First-principles data

Q: What does HISS give for oxygen vacancy near the Al2O3/GaN(0001) interface (0.8 Å into amorphous Al2O3 from interface 1, Ga face (0001) of GaN against Al2O3, site bonded to 2 Al + 1 Ga) (remark: one site in one model; shallow levels aren't counted; a lower structure may be missing)?
A: The stable charge with the Fermi level at the VBM of GaN is 2 e and the stable charge with the Fermi level at the CBM of GaN is 0.00 e.